First-principles data

clean RuAl(110), surface Ru atom (bonded to H, 6 Al and 4 Ru, and to C and Pt of the adsorbate; 0.2 Å above the adsorbate-free surface's top heavy atom) beside intact adsorbed Pt(MeCp)Me3, 1.00 nm⁻² coverage / r²SCAN+rVV10 (remark: partly dissociated, with a bond stretched by over 18%; at best metastable, as a reacted form is lower) / bond length Ru-Pt (to the adsorbate): 2.79 Å